DFT results

[r²SCAN] Ru7B3 (P63mc), dilute Al solute: dissolution energy of aluminum = -1.27 eV, heat of solution of aluminum at its solubility limit = 0.18 eV, change in supercell volume due to one Al atom = -0.8 Å^3